Simulation summary

## hydroxylated (101) face of α-cristobalite SiO2 with 4.9 OH nm⁻² present as single silanols, band of the antisymmetric N-C stretch of CH3 bonded to N (mixed with the rock of CH3 bonded to N; the higher in wavenumber of 2 such; one mode per cell) at the reacting site after the step O-SiMe3* + ZrCp(NMe2)3 → O-Zr(C5H5)(NMe2)2* + SiMe3(NMe2) (earlier: SiMe3(NMe2) binds at O-H and loses NMe2 as HNMe2), 1.6 nm² cell
r2SCAN+rVV10 results
remark: the product may have lower forms
average interatomic distance in the bonds that stretch: 1.448 Å
Cartesian IFC between the bonded atoms in the bond direction: 20.2 eV/Å²
assigned motion's contribution to the vibrational band: 75 %